reaction Rh(EtCp)(cod)* → Rh(cyclo[C(CHCH3)CHCHCHCH])(cod)* + H* on Rh(100), cod: 1,5-cyclooctadiene by harmonic transition-state theory on r²SCAN+rVV10//rev-vdW-DF2 (remark: the same calculation in rev-vdW-DF2 missed its lab check on barriers; an adsorbate's ring lies on the surface, and has nearly left its metal) -> log10 of the site-normalized backward rate constant in s⁻¹ at unit coverages, 300 °C -9.4
*HCOOH → *CHOH + *O on N(CH3)2*-precovered Mo(321), 3.6 N(CH3)2* nm⁻², 1.11 nm² cell by harmonic transition-state theory on RPBE//rev-vdW-DF2 (remark: an adsorbed state may be short-lived) -> log10 of the site-normalized backward rate constant in s⁻¹ at unit coverages, 300 °C 1.4